DFT results

optB88-vdW//rev-vdW-DF2 gives the loss of one Cl atom from adsorbed RhCl₃ to the Rh(111) surface, leaving RhCl₂* and Cl*, at a CH₃ precoverage of 7.0 per nm² (A = 1.01 nm²) (remark: the same calculation in rev-vdW-DF2 missed its lab check on clean surfaces' barriers; the saddle has no imaginary mode on a rigid slab; the clean surface's value is doubtful) a transition-state destabilisation relative to the clean surface, both energies referenced to the gas (positive = less stable) of 1.37 eV.
optB88-vdW//rev-vdW-DF2 predicts that the reaction Al(C2H5)Cl2* → Al(C2H5)Cl* + Cl* on Al/Ru-terminated RuAl(110) (remark: the same calculation in rev-vdW-DF2 missed its lab check; the saddle is mainly another motion than the bond's breaking) has a forward barrier E_a,fwd, referenced to the adsorbed reactant of 0.24 eV and an E_a,app (from the gas-phase reactant) of -2.10 eV.
LC-ωPBE-D3(BJ)/SMD//B3LYP-D4 gives water-induced Si–Si bond scission in the Si(SiH₃)(OH)₂-SiH₃ cluster model of silicon in aqueous solution (2 additional explicit water molecules, pure water, direct pathway without an adduct) (remark: this method missed its lab check; the change with temperature is unreliable; a lower path may exist) a log10 k (Eyring, per bond, k in s⁻¹, 80 °C, pure water) of -4.9 and a log10 k (Eyring, per bond, k in s⁻¹, 160 °C, pure water) of -3.0.
r²SCAN molecular dynamics gives the recoil ejection of O from the surface of fluorinated bixbyite Y2O3(111), with 3.1 bridging F per nm² (kick along the outward normal to the O atom, which has 3 O-Y bonds to the surface and lies 0.55 Å below the highest atom, 1.94 nm² cell at 0 K, one trajectory after a recoil of 10.79 eV) a backward pull on the O atom 4.78 fs into the trajectory of 2.98 eV/Å, a backward pull on the O atom 9.93 fs into the trajectory of 4.66 eV/Å, a backward pull on the O atom 14.83 fs into the trajectory of 4.64 eV/Å, a backward pull on the O atom 21.88 fs into the trajectory of 2.62 eV/Å, a backward pull on the O atom 30.25 fs into the trajectory of 1.31 eV/Å and a backward pull on the O atom 38.07 fs into the trajectory of 1.06 eV/Å.
r²SCAN on r²SCAN+rVV10 geometries predicts that a surface O atom (bonded to 2 La, and to W of the adsorbate; 0.2 Å above the adsorbate-free surface's top heavy atom) beside the adsorbed product of the step O-H* + WF6 → O-WF5* + HF on hydroxylated hexagonal La₂O₃(0001) (10.0 OH/nm²) (adsorbate coverage of 0.83 per nm²) (remark: one of several forms of this termination; the surface is metastable, as it has a lower form; the product may have lower forms; a little less sure, as it converged slowly) has a final-state partial charge on O from Bader analysis, including the charge of the core hole of -0.68 e.
rev-vdW-DF2 gives the reaction 3 Al(CH3)3(g) + ZrI4(g) → ZrAl3(s) + 5/2 C2H6(g) + 4 CH3I(g) (remark: this method missed its lab check, putting depositions too far uphill) an electronic energy of reaction of 1.48 eV, a reaction Gibbs energy at 200 °C with all gaseous species at partial pressures of 1 bar of 1.18 eV, a reaction Gibbs energy at 300 °C with all gaseous species at partial pressures of 1 bar of 1.08 eV and a reaction Gibbs energy at 400 °C with all gaseous species at partial pressures of 1 bar of 0.99 eV.
HISS gives interstitial O atom in the vicinity of the a-La₂O₃/a-SiO₂ interface (a-La₂O₃ side, 3.2 Å from interface 1, nearest neighbors 4 La and 1 O (q = +2), 4 La (q = -2)) (remark: one site in one model; a metastable level in HSE06; includes a wider rearrangement of the stack; the defect moves or rebonds away from this site; not converged with the cell's size; its depth differs with its charge; the same calculation in HSE06 missed its lab check) a Fermi level above the amorphous La₂O₃ VBM at which charge states 0 and -1 have equal formation energy of 2.50 eV and a Fermi level above the amorphous La₂O₃ VBM at which charge states -1 and -2 have equal formation energy of 1.32 eV.
HSE06 gives a native silicon interstitial adjacent to a bismuth substitutional (Siᵢ–Bi_Si) in Si-I (μ_tot(q = +2) = 1 μB, μ_tot(q = +1) = 0 μB, q = +1 in a metastable atomic configuration) (remark: one charge is never the lowest (negative U); it has rearranged away from the named sites; the pair isn't bound at some charges; such values missed their lab check) an emission linewidth at 0 K for electron capture by the +2 charge state of 0.11 eV.
rev-vdW-DF2 gives the reaction Ru(Me-amd)2(CO)2* → Ru(CH3NC(CH3)NCH2)(Me-amd)(CO)2* + H* on Ru(0001) precovered with 1.9 Me-amd per nm² (1.59 nm² cell, Me-amd: N,N'-dimethylacetamidinate) (remark: this method missed its lab check on clean surfaces' barriers) a forward barrier E_a,fwd, referenced to the adsorbed reactant of 0.41 eV and an E_a,app (from the gas-phase reactant) of -3.03 eV.
HSE06 predicts that H_i near the Si₃N₄/Al₀.₂₅Ga₀.₇₅N interfaces (polar faces of Al₀.₂₅Ga₀.₇₅N) (in amorphous Si₃N₄, 5.7 Å from interface 2 with N-face Al₀.₂₅Ga₀.₇₅N(0001̄), bonded to 1 N in charge state +1 and to 1 Si in charge state -1) (remark: one site in one model; shallow levels aren't counted; the defect moves or rebonds away from this site; its depth differs with its charge) has a stable charge state at the VBM of Al₀.₂₅Ga₀.₇₅N of 1 e and a stable charge state at the CBM of Al₀.₂₅Ga₀.₇₅N of -1 e.
r2SCAN gives an extra Ir atom in amorphous HfAl2O5 (charge +2, mean over cells' lowest sites) (remark: a learned potential made the glass) a Bader charge of Ir of 0.88 e and a total spin magnetic moment of 1 Bohr magnetons.
r²SCAN ΔSCF predicts that C on O's site next to Ta on Hf's site in HfZrO4 (Pc) (polar orthorhombic phase, Hf and Zr in alternate (001) planes, charge -1, on the O site with 2 Hf at 2.12 to 2.24 Å and 2 Zr at 2.15 to 2.26 Å, atom: C with 1 Ta at 1.94 Å, 2 Zr at 2.15 to 2.22 Å and 1 Hf at 2.22 Å, part of the defect) (remark: such values missed their lab check) has a C 1s core-level binding energy shift relative to substitutional C on the O site in charge state -2 of 0.67 eV, a C 1s BE shift due to initial-state effects, relative to the C-on-O defect at q = -2 of 0.65 eV and a final-state screening term in ΔE_B(C 1s) relative to C_O(q = -2) of 0.02 eV.
r2SCAN gives lead at the zinc position (Pb_Zn) in zinc-blende ZnSe (overall spin moment 0 μB when the defect charge is +2, 1 μB when it is +1) a ΔQ in the one-dimensional configuration coordinate diagram (+2/+1) of 2.39 amu^½ Å and a maximum atomic displacement between charge states +2 and +1 of 0.10 angstrom.
ωB97X-D3(BJ) gives gaseous ZrCl3(dmae)⁻ (doublet, anion of: trichloro(2-dimethylaminoethoxo)zirconium) a highest Cl Hirshfeld spin population of 0.06 and a Hirshfeld spin population on the 2-dimethylaminoethoxo ligand of 0.07.
PBEsol on rescaled r²SCAN geometries gives a freestanding NW (wire axis ∥ [110], D = 2.15 nm) of cubic Ir (Fm3̄m, cubic) (periodic cell containing 69 atoms) an electronic density of states at the Fermi energy, N(E_F) of 1.20 states/(eV atom).
r²SCAN ΔSCF gives an O atom (neighbours Ga at 1.80 Å (which has 4 O), Ga at 1.83 Å (4 O), Zn at 2.03 Å (5 O)) in amorphous Ga-Zn-O with Ga:Zn = 5:1 (pristine structure from quench run 7) (remark: not checked against measurements; a learned potential made the glass) a core-electron binding energy shift ΔCEBE of O 1s from the O mean in the defect-free film of -0.44 eV.
r²SCAN+rVV10 with HSE06 band edges predicts that interstitial Li in rhombohedral Sb2Te3 (R-3m) (in the growth that favours it most, with chemical potentials relative to the elements of -1.66 eV for Li) (remark: an unsure finite-size correction; a lower state may be missing; not checked against measurements) has a formation energy at the VBM for charge state +1 of 0.34 eV and a formation energy (E_F = E_g/2) of 0.55 eV.
r²SCAN+rVV10 gives SF6 adsorbed on bare Si0.5Ge0.5(100), with buckled dimers (p(2×2)) (coverage 0.82 per nm², intact) (remark: one random arrangement of the alloy; at best metastable, as a reacted form is lower in r2SCAN+rVV10) a Bader charge on the adsorbate (net, positive for electron loss) of -0.05 e and a vacuum level shift ΔE_vac due to adsorption of -0.11 eV.
r2SCAN predicts that an In atom (bonded to 6 O; 3.50 Å from the defect) at an O vacancy (charge +2; the missing O was bonded to 3 In; nearest metals In at 2.4 Å, In at 2.5 Å, Zn at 2.8 Å, In at 3.2 Å and In at 3.4 Å) in amorphous In-Zn-O with In:Zn = 2:1 (remark: such values missed their lab check, which had only other elements; a learned potential made the glass) has a quadrupole coupling constant C_Q of ¹¹⁵In of -283 MHz and an asymmetry η_Q of the quadrupole coupling tensor of 0.31.
r²SCAN+rVV10 on rescaled rev-vdW-DF2 geometries gives inward diffusion of B at the ferromagnetic Ni(111) surface (2.1 B atoms/nm², from its most stable site up to 2.15 Å deep to that 2.15 to 4.3 Å deep) (remark: not checked against measurements) an overall barrier height excluding zero-point energy of 1.83 eV.
r2SCAN gives a Zn atom (bonded to 4 O; 2.75 Å from the defect) at an O vacancy holding one H (charge -1; as H on metal; the missing O was bonded to 3 In; nearest metals In at 1.7 Å, In at 2.0 Å, In at 2.3 Å, In at 2.9 Å and Zn at 3.4 Å) in amorphous In-Zn-O with In:Zn = 5:1 (remark: not checked against measurements; a learned potential made the glass; the structure isn't a minimum in HSE06; it may ionize in a larger cell; metals trap two of the electrons, and in HSE06 such forms are almost never as stable as charge +1; without the cell's charged background, about 0.2 eV higher per unit of positive charge; with the core hole its sign may differ) an initial-state Zn 1s binding energy relative to the average for zinc in the defect-free film of 0.20 eV and an initial-state contribution to the Zn 1s binding energy shift, referenced to the same atom with no defect present of 0.10 eV.
rev-vdW-DF2 gives the reaction Ti(N(CH3)2)2Cl2* → Ti(N(CH3)2)Cl2* + N(CH3)2* on Al-terminated γ-TiAl(110) precovered with 17.5 Al per nm² (A = 1.37 nm²) (remark: this method missed its lab check on clean surfaces' barriers) a forward barrier E_a,fwd, referenced to the adsorbed reactant of 0.43 eV, an E_a,app (from the gas-phase reactant) of -1.16 eV and a transition-state destabilisation relative to the clean surface, both energies referenced to the gas (positive = less stable) of 0.50 eV.
r²SCAN+rVV10 gives the reaction H2O(g) → OH* + H* (dissociative adsorption; OH goes to the In adatom and H to the N rest atom) at an adatom and the nearest rest atom (bare In and bare N) on clean InN(0001̄) with a 2×2 In-adatom reconstruction (surface supercell of 1.30 nm²) (remark: this method missed its lab check on barriers; no saddle was found) an activation energy from the start of the reaction path of 0.00 eV.
RPBE on r²SCAN geometries gives V on Al's site in ScAl (Pm-3m) (rich limits set by the pure elements or spontaneous vacancies, ignoring other compounds) (remark: not checked against measurements) a heat of solution of bulk vanadium at the Sc-rich limit of -0.27 eV and a heat of solution of bulk vanadium at the Al-rich limit of 0.59 eV.
ωB97M-V/SMD//B3LYP-D4 gives the oxidation of the Ge–Si bond in SiGe (modeled by the cluster Ge(SiH₃)₃-SiH₃) by H₂O₂ combined with HF in aqueous solution (stepwise oxidation mechanism, with 3 additional explicit waters, etchant as a preformed complex at 1 M) (remark: this method missed its lab check; in ωB97M-V/SMD it lies below a neighboring minimum, so is no barrier from that side) a free energy of TS1 with respect to the isolated reactants at 25 °C (Si–O formation with 2 H transfers) of 97.2 kJ/mol.
HISS gives antimony at the indium position (Sb_In) in ZB InP (overall spin moment 0 μB when the defect charge is +2, 1 μB when it is +1) (remark: such values missed their lab check) an emission linewidth at 0 K for electron capture by the +2 charge state of 0.21 eV and a 0 K emission peak width (FWHM) for capture of a VBM hole by the +1 charge state of 0.21 eV.
HSE06 ΔSCF on r²SCAN+rVV10 geometries predicts that a C atom (bonded to 3 H and N; C-N 1.47 Å; one of 2 alike) of intact adsorbed HfCp(NMe2)3 on hydroxylated wurtzite ZnO(0001), with 5.6 bridging OH per nm² (coverage 0.92 per nm²) (remark: not checked against measurements; the slab has an unscreened polarization field; partly dissociated, with a bond stretched by over 18%; a bond of the surface opens) has a BE(C 1s) − BE(C 1s of C bound to 3 H and one N in gas-phase HfCp(NMe2)3) of -2.57 eV.
HSE06 predicts that germanium at the gallium position adjacent to iron at the gallium position (Ge_Ga–Fe_Ga) in beta-Ga₂O₃ (charge 0, spin 2, on the Ga site with 4 O at a mean 1.84 Å and the Ga site with 6 O at a mean 2.00 Å, about C1 symmetry, nucleus: O with 2 Ga at 1.81 Å and 1 Fe at 2.00 Å, 2.0 Å from the atom with the most spin) has a smallest-magnitude principal value of the ¹⁷O hyperfine tensor of -11.4 MHz, a principal component of A(¹⁷O) with the second-largest magnitude of -12.8 MHz, a principal component of A(¹⁷O) with the largest absolute value of -15.6 MHz and a core correction A_1c to the ¹⁷O Fermi-contact hyperfine coupling of 1.21 MHz.
DD-r²SCAN predicts that C on O's site in HfO2 (Pca21) (on the O site with 3 Hf neighbours at a mean 2.10 Å, net spin 1 μB at charge +1 and 0 μB at charge 0, in a metastable form at charge +1) (remark: such barriers missed their lab check, and real ones can be far lower) has an E_b,n (classical, CC diagram, q = +1 before capture) of 1.44 eV, a Marcus activation energy for electron capture by the defect in charge state +1 of 1.03 eV and a ΔE_b for h⁺ capture (Marcus), initial charge state 0 of 1.16 eV.
ωB97M-V/SMD//B3LYP-D4 with no outer waters gives the [Hf(C₆H₆NO₆)(OH)(H₂O)₃] species in an aqueous medium (dodecahedral, singlet, ligand bound by 1 amine N and 3 carboxyl O; ligand, in any protonation state: nitrilotriacetate) an E_HOMO of -10.124 eV, a lowest virtual orbital energy ε_L (possibly a diffuse state) of 0.571 eV, a solvation energy from a continuum solvent model of -280.0 kJ/mol and a molecular dipole moment of 16.46 D.
HSE06 predicts that Mn on C's site in C (Fd-3m) (charge 0, spin 1/2, about D2d symmetry, nucleus: C with 4 C at 1.54 to 1.55 Å, 2.96 Å from the atom with the most spin, mean of 8 alike) has an A(¹³C) principal value (smallest in magnitude) of 0.35 MHz, a middle principal component of the carbon-13 HFC tensor (ordered by magnitude) of -2.00 MHz, a ¹³C hyperfine principal value A_zz (largest in magnitude) of -2.29 MHz and a core polarisation term of the ¹³C isotropic HFCC of 0.20 MHz.
ωB97X-D3(BJ) gives the pre-reaction complex of the gas-phase ligand exchange ScH₂Cl + BH₃ → ScH₃ + BH₂Cl (S = 0) a S_rel (298 K, 1 bar, separated reactants as zero) of -141.5 J/(mol K), a Sc···B separation in the additional bonding contact between the reactants of 2.25 angstrom, a Mayer bond order for the additional inter-reactant Sc-B bond of 0.54, a Sc···H separation in the additional bonding contact between the reactants of 2.06 angstrom, a Mayer bond order for the additional inter-reactant Sc-H bond of 0.29 and a H···B separation in the additional bonding contact between the reactants of 1.25 angstrom.